DFT results

evGW0@PBEsol predicts that Sb_P (3-fold site) in MgP2 (Cmce) (on 1 of 48 sublattice sites) has a computed maximum bandgap in the neighbourhood of the Fermi energy of 1.102 eV and a computed occupied-unoccupied gap of 1.102 eV. HISS predicts that the (11-20) surface of CdZn3Se3Te (P3m1) (4.1 Å film) has a computed band gap of 3.8 eV.